First-principles data

Formula & Space group & Case & Method & Energy relative to the unstrained structure [meV atom⁻¹] & Uniaxial stress σ (positive in tension) [GPa] \\
\hline
NaLiSb2Se4 & No. 25 & under uniaxial strain of -1% in the [001] direction & PET-OMAD-S (machine-learned potential) & 0.249 & -0.331 \\